When Al substituting for Pt (site 1 of 5) in NbMnPt14 in P4/mmm (1 in 28) is calculated with DFT (r2SCAN) (remark: doubtful: it includes the strain energy of another functional's geometry), the ΔE<sub>sub</sub> is -2.90 eV.
We ran DFT (PBEsol) on substitutional Ru in alpha-Sn (1 in every 32 substituted) and found that its ΔE<sub>sub</sub> is 2.07 eV.
We ran SG4 on an Al atom occupying a Zn lattice site (site 6 of 8) in Zn<sub>8</sub>S<sub>3</sub>Te<sub>5</sub> in Pm (1 in every 16 substituted) and found that its ΔE<sub>sub</sub> is 0.80 eV.
When a Pt atom occupying an Ir lattice site (next to 3 Co and 9 Ir) in Ir<sub>3</sub>Co in C2/m (1 in every 27 substituted) is calculated with DFT (r2SCAN) (remark: doubtful: it includes the strain energy of another functional's geometry), the ΔE<sub>sub</sub> is 0.00 eV.
When a La atom occupying an Y lattice site in YZnNiGe<sub>2</sub> in I-4m2 (1 in every 5 substituted) is calculated with hybrid DFT (HSE06), the ΔE<sub>sub</sub> is -0.13 eV.
We ran DFT (r2SCAN) on a Mg atom occupying a Zn lattice site in AuZnGe in F-43m (1 in every 8 substituted) and found that its ΔE<sub>sub</sub> is -0.85 eV.
We ran PET-OMat-S (machine-learned potential) on a Cr atom occupying a Fe lattice site in edgarite (Nb<sub>3</sub>FeS<sub>6</sub>) (1 in every 4 substituted) and found that its ΔE<sub>sub</sub> is -0.71 eV.
When a N atom occupying an O lattice site (2-fold site) in CdPtRh<sub>2</sub>O<sub>6</sub> in Cmmm (1 in every 24 substituted) is calculated with DFT (PBEsol), the ΔE<sub>sub</sub> is 2.71 eV.
We ran hybrid DFT (HSE06) on an Al atom occupying a Si lattice site in Mn5Si3-type Y<sub>5</sub>Si<sub>3</sub> (1 in every 12 substituted) and found that its ΔE<sub>sub</sub> is 1.19 eV.
When Y substituting for Sc (10-fold site) in Sc2PdZn5 in P21/m (1 in 8) is calculated with DFT (r2SCAN), the ΔE<sub>sub</sub> is 0.09 eV.
We ran DFT (PBEsol) on a Sr atom occupying a Eu lattice site in EuIrAl<sub>4</sub>Si<sub>2</sub> in P4/mmm (1 in every 4 substituted) and found that its ΔE<sub>sub</sub> is 0.52 eV.
When a Sc atom occupying a Ti lattice site in Zr<sub>2</sub>TiGa<sub>2</sub> in C2/m (1 in every 7 substituted) is calculated with N12 (remark: doubtful: it includes the strain energy of another functional's geometry), the ΔE<sub>sub</sub> is 0.17 eV.